compound	symmetry	observed	functional	E_f [eV/atom]
Nb3TeI7	P3m1	-	r2SCAN+rVV10	-0.7
YAgS2	I41md	-	r2SCAN+rVV10	-1.6
LaThZn2	P4/mmm	-	DFT (r2SCAN)	-0.3
RhTe3	C2/m	-	DFT (LDA)	-0.3
Ti3ZnAl	Cmmm	-	DFT (r2SCAN)	-0.3
La3Cd5In	P-62m	-	DFT-PBEsol	-0.4
Pt5GaAs	P4/mmm	-	DFT (r2SCAN)	-0.4
PbTiOF4	C2	-	r2SCAN+rVV10	-3.1
W2AuBe2	P4/mbm	-	DFT (r2SCAN)	0.1
Al4C3	Fd-3m	Al4C3 (R-3m): formation enthalpy -209 kJ/mol, or -0.309 eV/atom (298 K)	hybrid DFT (HSE06)	-0.2
SrBiO2I	I4mm	-	hybrid DFT (HSE06)	-1.8
Sr2Rh2Sn	Immm	-	DFT-PBEsol	-0.5
TbCuTe2	P3m1	-	DFT (r2SCAN)	-1.1
PbIBr	P21/m	-	r2SCAN+rVV10	-0.9
Na3AuTe	P4/nmm	-	r2SCAN+rVV10	-0.7
ordered Mg0.4Zn0.6Pd	Cmmm	-	DFT (r2SCAN)	-0.7